Computed values

Formula; Symmetry; System; Functional; Remark; Result
ordered Cd₀.₂₅Hg₀.₇₅S; P4̄3m; (110) biaxial strain, ε = -3%; Stillinger-Weber (force field); -; "strain energy 16.26 meV per atom; half-trace of the in-plane stress tensor (compression negative) -3.505 GPa"
CdGeS₂; P4/mmm; lattice fixed to that of MgGeS₂; r2SCAN; -; "elastic stiffness constant C33 220.9 GPa; elastic stiffness constant C44 32.53 GPa; Poisson's ratio (Hill) 0.297; polycrystalline longitudinal elastic wave velocity vl 5.488 km/s; transverse elastic wave velocity in the polycrystal 2.949 km/s; Debye temperature from elastic constants 370.2 K"
PdPtB; Fdd2; -; HSE06; doubtful: it includes the strain energy of another functional's geometry; ΔE relative to the Pmn21 configuration -14.13 meV per atom
CdZrSi₂O₇; C2; -; HSE06; -; average electron effective mass 0.55 mₑ